Calculated properties

Within r2SCAN, discandium trisulfide (Pnma, no. 62) (at 300 K) is found to have a frequency at 50% cumulative lattice thermal conductivity for 100 nm grains of 82 cm-1 and a frequency at 90% cumulative lattice thermal conductivity for 100 nm grains of 305 cm-1.